Calculated properties

We ran DFT (r2SCAN) on amorphous Zr72Ni22Mo6 (remark: a learned potential made the glass; this method failed its lab check) and found that its total thermal conductivity at 300 K is 5.44 W/(m K), its electronic thermal conductivity at 300 K is 4.84 W/(m K) and its vibrational thermal conductivity at 300 K is 0.60 W/(m K). We ran hybrid DFT (HSE06) on interstitial Au in amorphous InGaZnO4 (mean over sites) (remark: this method missed its lab check; a learned potential made the glass; often inside a band) and found that its vertical level above valence band (charge +2 to +3) is -0.23 eV and its vertical level below conduction band (charge +2 to +3) is 2.92 eV. We ran hybrid DFT (HSE06) on a silicon antisite on the oxygen site (Si$_{\mathrm{O}}$) in a-Si$_{33.33}$O$_{66.67}$ (at.%) (arithmetic mean over sites) (remark: this method missed its lab check; a learned potential made the glass; HSE06 spreads holes too much in silica; often inside a band) and found that its vertical level above valence band (charge 0 to -1) is 7.66 eV, its vertical level below conduction band (charge 0 to -1) is -0.16 eV, its vertical level above valence band (charge -1 to -2) is 8.42 eV and its vertical level below conduction band (charge -1 to -2) is -0.93 eV. When a-Si$_{0.77}$Y$_{0.18}$Ca$_{0.05}$O$_{0.873}$N$_{0.658}$ is calculated with r2SCAN+rVV10 (remark: a learned potential made the glass; this method failed its lab check; its conductivities tend to be low), the Allen-Feldman thermal conductivity (600 K) is 1.08 W/(m K).